First-principles data

NiZnAs (F-43m) by HSE12 → cell volume per atom 15 Å³ per atom
ordered W0.5Mo0.5S0.5Se1.5 (Pm, no. 6), +0.8% axial strain in the [010] direction by rev-vdW-DF2 → cell volume per atom 20 Å³ per atom